Simulation summary

orthorhombic GdNb₂N₄ [Cmcm] was studied in r²SCAN, where its calculated bandgap equals 0.00 eV.
monoclinic La₂CuTe₄ [P2₁] was studied in r2SCAN+rVV10, where its calculated bandgap equals 0.00 eV.
Within HSE06, monoclinic Ca₂MnRhO₆ [C2/m] is found to have a calculated bandgap of 0.37 eV.
orthorhombic LaY₇O₁₂ [I2₁2₁2₁] was studied in HSE06, where its calculated bandgap equals 5.32 eV.
Within r²SCAN, orthorhombic SrF₂ (strontium fluoride) [Pnma] is found to have a calculated bandgap of 8.15 eV.
Within HSE06, Rb3TlBr4 [I4/mmm] is found to have a calculated bandgap of 4.23 eV.
trigonal CoAuSn₂ [P3̄m1] was studied in r²SCAN, where its calculated bandgap equals 0.00 eV.
Na3DyCl6 [P21/c] was studied in HSE06 (remark: 4f levels left out), where its calculated bandgap equals 6.76 eV.